Simulation summary

compound & symmetry & theory & result \\
\hline
TiP2 & P6/mmm & DFT (r2SCAN) & electronic density of states near the Fermi level (within about 0.2 eV) 0.915 states/eV per atom; mean carrier speed at the Fermi energy 4.675 10⁵ m/s \\
In3N2As & P3m1 & PW91 & electronic density of states near the Fermi level (within about 0.2 eV) 0.163 states/eV per atom \\